Calculated properties

formula; symmetry; functional; calculated energy band gap [eV]
BaCaHfZrO6; F-43m; WC; 3.30